trigonal Zn3Se2Te [P-3m1] / MS2 (remark: doubtful: it includes the strain energy of another functional's geometry) / formation energy from the elements -0.28 eV/atom
monoclinic CuBiCl4 [C2/m] / DFT-LDA / formation energy from the elements -0.84 eV/atom
orthorhombic NaLaZr2O6 [Pmma], (010)-plane biaxial strain: +1.2% / DFT (r2SCAN) (remark: doubtful) / harmonic average of the effective mass of holes over crystal directions 1.230 m_e
tetragonal Au2InSn [P4/mmm] / DFT (PBE) (remark: doubtful) / mean density of states in a window of roughly ±0.2 eV centred on E_F 0.352 states/eV per atom
orthorhombic YSc2In2N5 [Imm2], (001)-plane biaxial strain: -0.8% / hybrid DFT (HSE06) / calculated electronic band gap 2.27 eV
monoclinic Cu2CoCrO4 [C2/m] / DFT (r2SCAN) / maximum spin magnetic moment on a single atom 2.890 μB
orthorhombic La2YAl3O9 [Cmmm], (001)-plane biaxial strain: +0.8% / DFT (PBEsol) / V/N 10.6 Å3/atom
cubic copper monotelluride (CuTe) [F-43m] / DFT (PBEsol) (remark: without LO-TO splitting) / ω_max(Γ) 192 cm^-1
hexagonal MoReS4 [P-6m2], pressurized to 6 GPa / DFT (r2SCAN) / mean density of states in a window of roughly ±0.2 eV centred on E_F 0.522 states/eV per atom
orthorhombic CdZn3S2Te2 [Cmm2], P2 atomic arrangement / PET-MAD-S 1.6 (machine-learned potential) / V/N 25.3 Å3/atom
rhombohedral Si3C [R3m], uniaxially strained by -3% along [0001] / DFT (PBE) / calculated electronic band gap 0.00 eV
tetragonal V5B2Si [I4/mcm], under uniaxial strain of +3% in the [110] direction, other dimensions fixed / vdW-DF-cx / mean density of states in a window of roughly ±0.4 eV centred on E_F 0.494 states/eV per atom
monoclinic Li4SiGeO6 [Cm] / HSE06@PBE / calculated electronic band gap 6.09 eV
tetragonal SrTi3O6 [P4/mmm] / DFT (PBEsol) / mean density of states in a window of roughly ±0.2 eV centred on E_F 0.450 states/eV per atom / degree of spin polarisation around E_F 72.71 %
rhombohedral Ge3Ga2S6 [R3m] / rev-vdW-DF2 / crystallographic density D_x 4.112 g/cm³ / average nearest-neighbor distance ⟨d_NN⟩ 2.452 Å / lattice parameter a 3.600 Å / c-axis lattice parameter 59.33 Å / mean first-shell distance at the S site 2.494 Å
8H-zinc sulphide [P63mc] / MS2 / calculated lowest direct band-gap energy E_dir 2.618 eV [observed: band gap 3.83 eV (8H)]